Simulation summary

Formula & Symmetry & Case & Theory & Remark & Result \\
\hline
Mg$_{4}$Ca$_{3}$ & P6$_{3}$/m, no. 176 & (0001) face, film thickness 8.2 Å & DFT-r2SCAN & - & work function 3.3 eV \\
GaIr$_{2}$CaSi & P4/nmm, no. 129 & - & SCAN+rVV10 & doubtful: it includes the strain energy of another functional's geometry & formation energy -0.9 eV per atom \\
NiRuSc$_{2}$ & P4/mmm, no. 123 & - & DFT-HSE06 & - & calculated band gap 0.0 eV \\
Ga$_{3}$PtLa & Fmm2, no. 42 & - & MS0 & - & density of states within about 0.4 eV of the Fermi level 0.445 states/eV per atom \\